formula; space group; functional; result
orthorhombic TiSi3C4; Pmm2, No. 25; LDA; volume 10.7 Å^3/atom
triclinic Cu2InAlTeSe3; P1, No. 1; HSE12s; calculated E_g 1.57 eV
tetragonal Zr2CoAs4; P-4m2, No. 115; PBEsol; volume 17.5 Å^3/atom
tetragonal TbRu2B2; I4/mmm, No. 139; r2SCAN; "C13 66.01 GPa; C33 168.1 GPa; C44 21.61 GPa; largest on-site spin moment 5.980 μ_B; polycrystalline Poisson's ratio ν (Hill average) 0.317; aggregate compressional wave velocity V_P 4.778 km s⁻¹"